{"compound": "HfTiVTe6", "space_group": "P3m1", "system": "+1.6% biaxial strain in the (0001) plane, other dimensions held", "method": "HSE06+D3(BJ)", "highest spin moment of any atom [μB]": 1.906}
{"compound": "Sr2NiO4", "space_group": "Fd-3m", "method": "r²SCAN", "highest spin moment of any atom [μB]": 2.028}